Simulation summary

When tris(cyclopentadienyl)lanthanum adsorbed on a full inhibitor layer of (dimethylamino)trimethylsilane (bound by SiMe3(NMe2) + H* → SiC3H9* + C2H7N; 2.8 per nm²), less one molecule per cell, on amorphous SiO2 film surface with an areal OH density of 4.1/nm² (in-plane cell area 1.45 nm², pressure of the gas 10 Pa) is calculated with transition-state theory on r2SCAN+rVV10 (remark: not checked against measurements; one patch of a glass that a learned potential made; the slab has a lower form; with estimated vibrations), the lg θ_eq for molecular adsorption at 250 °C, with no reactions considered is -4.8.